[PBEsol] NaCoNi2O6 (space group C2/m), neutral V_O (site 1 of 2), 30-atom simulation cell: calculated widest gap near the Fermi level = 0.462 eV, calculated gap between filled and empty levels = 0.462 eV
[MACE-MPA-0 (machine-learned potential)] Ca3Cu2O5 (space group Immm), neutral Cu vacancy, 50-atom cell, from the pure elements: formation energy = 1.01 eV
[MS-PBEl] MgCu2 (space group P63/mmc), (10-10) surface, 12.8 Å film (remark: doubtful: it includes the strain energy of another functional's geometry): surface energy = 1.26 J/m2
[r2SCAN+rVV10] ordered TaW0.5Mo0.5Se4 (space group P1), neutral W_Se (site 5 of 8), 24-atom simulation cell: density of states within about 0.4 eV of the Fermi level = 0.299 states/eV per atom